First-principles data

When a (011)-oriented surface of GaTi2TaO8 (Pc) is calculated with r2SCAN, the surface energy σ is 1.33 J m-2.
We ran PBEsol on a (010)-oriented surface of Li2FeN2 (Ibam) and found that its surface energy σ is 0.73 J m-2.
We ran r2SCAN on the (010) surface of SrBeSi5 (Cmc21) and found that its surface energy σ is 0.99 J m-2.
When a (10-13)-oriented surface of MgBe8C3N2 (P-3m1) is calculated with r2SCAN (remark: may be polar), the surface energy σ is 1.66 J m-2.
When the (111) surface of VCoSb (F-43m) is calculated with r2SCAN+rVV10, the surface energy σ is 1.68 J m-2.
We ran r2SCAN on the (011) surface of LiMgPO4 (Pnma) and found that its surface energy σ is 1.09 J m-2.
We ran r2SCAN+rVV10 on the (100) surface of Ba2Sb (I4/mmm) and found that its surface energy σ is 0.53 J m-2.
We ran r2SCAN+rVV10 on a (100)-oriented surface of CdIn2PbAs4 (I-42m) and found that its surface energy σ is 0.76 J m-2.
When a (001)-oriented surface of Zr4TaWTc4C5 (Pmmn) is calculated with r2SCAN, the surface energy σ is 1.65 J m-2.
We ran r2SCAN+rVV10 on the (112) surface of Mg2(BO3)(OH) (Pna21) and found that its surface energy σ is 1.14 J m-2.
When a (211)-oriented surface of Fe3Ni (Fm-3m) is calculated with r2SCAN, the surface energy σ is 2.55 J m-2.
When the (110) surface of Mn3Fe (P4/mmm) is calculated with r2SCAN, the surface energy σ is 1.96 J m-2.
When the (112) surface of ZrNbFe2Co2AlSn (P-4m2) is calculated with r2SCAN+rVV10, the surface energy σ is 2.27 J m-2.
When the (101) surface of Fr3KPt2BiSb3 (Pm) is calculated with r2SCAN+rVV10 (remark: may be polar), the surface energy σ is 0.34 J m-2.
We ran r2SCAN on the (110) surface of Cu3GeO4 (C2/m) and found that its surface energy σ is 1.08 J m-2.
We ran r2SCAN on a (110)-oriented surface of Ni3Pd2Cu (P4/mmm) and found that its surface energy σ is 1.86 J m-2.